Simulation summary

bixbyite In2O3 in Ia-3, N on O's site next to Si on In's site, charge +3, spin 1/2, on the In site with 6 O at a mean 2.19 Å, about C1 symmetry | PBEsol on HSE06 geometries | total spin population on the In atoms 0.02 electrons | total spin population on the N atoms 0.65 electrons | total spin population on the O atoms 0.32 electrons | total spin population on the Si atoms 0.00 electrons